Simulation summary

Calculations on the loss of one H atom from adsorbed SiH₂CH₃ to the Co/Si-terminated CoSi(100) surface, leaving SiHCH₃* and H* with RPBE//rev-vdW-DF2 (remark: not checked against measurements) yield a Δ_rE for separately adsorbed species of -0.06 eV.
With PBEsol, we obtain for an anatase TiO₂/HfO₂ (001) superlattice (3/1 cation-layer sequence, zero stress, sp. gr. C2) (remark: not checked against measurements) a frequency of the lowest optical mode at Γ in the 24-atom cell without LO-TO splitting of 41 cm-1 and a Gamma-point frequency of the top optical branch (24-atom cell, nonanalytic term omitted) of 875 cm-1.
With transition-state theory on r²SCAN+rVV10 (no better than guessing on published processes), we obtain for the initial uptake of HfI4 with no inhibitor on model Mo native-oxide surface (amorphous MoO₃, 4.1 OH sites/nm²) with respect to amorphous SiO₂ (4.1 OH sites/nm²) (precursor pressure of 10 Pa) (remark: this method missed its lab check on sticking probabilities; first steps on ideal surfaces, not a film's selectivity; one patch of a glass that a learned potential made; the reference surface relaxed to a lower form; the slab has a lower form; this approach missed its lab check on selectivity) a log₁₀ of the uptake-rate ratio of oxidized Mo to SiO₂ at 150 °C of 0.0, a log₁₀ of the uptake-rate ratio of oxidized Mo to SiO₂ at 250 °C of 0.0 and a log₁₀ of the uptake-rate ratio of oxidized Mo to SiO₂ at 350 °C of 0.0.
With r²SCAN on r²SCAN+rVV10 geometries, we obtain for a C atom (bonded to 2 C and S) of intact adsorbed PhSH on pristine TiN(100) (surface coverage 0.86 nm⁻²) a C Bader charge (ground state) of -0.30 e, a q_Bader(C) with the core hole (hole charge included) of -1.26 e and a number of electrons gained by the adsorbate on core-hole formation from Bader analysis, which overestimates the charge transfer of 1.05.
Calculations on an O atom (bonded to 1 Ga and 2 Zn; 4.00 Å from the defect) at interstitial H (charge +1; as a hydroxyl; nearest metals Zn at 2.4 Å, Zn at 2.6 Å, Zn at 2.6 Å, Zn at 3.0 Å and Ga at 3.0 Å) in amorphous Ga-Zn-O with Ga:Zn = 1:5 with r2SCAN (remark: such values missed their lab check; a learned potential made the glass) yield a ¹⁷O quadrupolar coupling constant C_Q of 3.73 MHz and an asymmetry parameter η of the electric field gradient tensor of 0.89.
With ωB97X-D3(BJ), we obtain for gaseous Cu(OH)(Me-amd) (name: (N,N'-dimethylacetamidinato)(hydroxo)copper) a net Hirshfeld charge on the Cu atom of 0.59 e, a q_Hirshfeld(OH) of -0.37 e, a Hirshfeld charge on the N,N'-dimethylacetamidinato ligand of -0.23 e, an unpaired spin population on copper from Hirshfeld analysis of 0.64, an integrated spin density on the OH ligand (Hirshfeld partitioning) of 0.16 and a Hirshfeld spin population on the N,N'-dimethylacetamidinato ligand of 0.19.
Calculations on the gas-phase reaction Zn(MeCp)2 → Zn(MeCp) + MeCp with PBE0-D3(BJ) yield a closest Zn···C distance to the leaving ligand in the undissociated reactant of 1.973 Å, a longest Zn-C(leaving ligand) distance in the reactant geometry of 3.294 Å, a sum of Wiberg-Mayer bond orders to the leaving ligand of 0.67, a compliance-based force constant of the bond that breaks of 187 N/m, an atoms-in-molecules (AIM) charge on the leaving ligand in the reactant of -0.45 e and an electronic dissociation energy to unrelaxed fragments of 293 kJ/mol.
With DD-r²SCAN, we obtain for interstitial O next to interstitial O in α-Al2O3 in R-3c (in its lowest form at each charge) (remark: not checked against measurements) an E(+2/+1) - E_VBM of 1.96 eV, a pressure coefficient of ε(+2/+1) − E_V of -19 meV/GPa and a pressure coefficient of the (+2/+1) transition level relative to the conduction band, as depth below the CBM of 69 meV/GPa.
Calculations on an O atom (bonded to C; one of 6 alike) of intact adsorbed dicobalt hexacarbonyl tert-butylacetylene on Ir(111) slab with a p(2×2) array of O adatoms in threefold fcc positions (¼ monolayer) (surface coverage 0.98 nm⁻²) with r²SCAN+rVV10 (remark: at best metastable, as a reacted form is lower) yield a bond length d(O-C) of 1.14 Å and a vertical position with respect to the top non-H surface atom prior to adsorption of 5.3 Å.
With ωB97M-V//r²SCAN+rVV10, we obtain for EtSH adsorbed on dried amorphous SiO2, with strained, exposed Si and 1.4 free OH per nm² (undissociated, 0.69 molecules/nm²) (remark: the same calculation in r2SCAN+rVV10 missed its lab check; one small patch, and a learned potential made the glass; the surface is metastable, as it has a lower form; at best metastable, as a reacted form is lower in r2SCAN+rVV10) an adsorption energy (negative if bound) of -0.96 eV.
With r²SCAN+rVV10, we obtain for wurtzite AlN with 12.5% Zn and 12.5% Zr on the cation sublattice (fully relaxed, one Al₃₆Zn₆Zr₆N₄₈ SQS, uniform switching through the layered hexagonal (P6_3/mmc) structure) (remark: not checked against measurements) an energy barrier for polarization reversal of 170.4 meV per formula unit, an energy of the switched state relative to the initial state, with the dopant sites unchanged of -8.1 meV per formula unit and a half the switched polarization along c of 120.6 μC cm⁻².
With LDA on r²SCAN+rVV10 geometries, we obtain for a free-standing HfO₂ slab (parent phase: tetragonal P42/nmc, orientation: (101), cation layers: 3) (hkl in the 3.6 × 3.6 × 5.2 Å cell setting, 4 H₂O/45 Å² adsorbed on each face) (remark: not checked against measurements; it may have no barrier to the lower form; sensitive to the arrangement of H; only metastable) a magnitude of the vacuum-level offset between the two faces of 0.00 eV.
With r²SCAN molecular dynamics, we obtain for the recoil ejection of F from the surface of Si(100)-(2×1), with one F on each dimer atom (kick 50° from the outward normal at a random open azimuth to the F atom, which has 1 F-Si bond to the surface and is outermost, 1.18 nm² cell at 0 K, one trajectory after a recoil of 9.212 eV) an atomic-sphere-projected spin magnetic moment of the fluorine at 9.76 fs into the trajectory of 0.00 μ_B, an atomic-sphere-projected spin magnetic moment of the fluorine at 22.88 fs into the trajectory of 0.00 μ_B, an atomic-sphere-projected spin magnetic moment of the fluorine at 44.21 fs into the trajectory of 0.60 μ_B, an atomic-sphere-projected spin magnetic moment of the fluorine at 64.37 fs into the trajectory of 0.62 μ_B and an atomic-sphere-projected spin magnetic moment of the fluorine at 83.08 fs into the trajectory of 0.63 μ_B.
With r2SCAN, we obtain for magnesium replacing ruthenium at a Σ5 (310)[001] symmetrical tilt boundary in CsCl-structured RuAl (with 1.18 solute atoms per square nanometre) a minimum Mg–Al separation of 2.50 Å, a minimum Mg–Ru separation of 2.55 Å, a Bader partial charge on the Mg solute of 1.58 e and a Δδ_n (normal expansion, relative to clean GB) of 0.04 Å.
Calculations on Al(C2H5)3 adsorbed on Al/Sc-terminated Al3Sc(111) precovered with 6.9 Cl per nm² (1.16 nm² cell) with RPBE//rev-vdW-DF2 (remark: the same calculation in rev-vdW-DF2 missed its lab check on clean surfaces) yield an adsorption energy E_ads (negative = bound) of 0.35 eV.
Calculations on an O vacancy near the interface of the (001) face of monoclinic HfO₂ on amorphous SiO₂ (at a depth of 4.8 Å in amorphous SiO₂ from interface 1, 2-fold coordinated by Si) with HSE06 (remark: one site in one model; a metastable level; this method missed its lab check; includes rebonding) yield an optical level for charge +1 to 0, above the valence-band maximum of monoclinic HfO₂ of 3.50 eV, an ionic relaxation energy in charge state 0 after a vertical transition from charge state +1 of 2.35 eV and a total mass-weighted displacement, +1/0 of 3.8 amu^½ Å.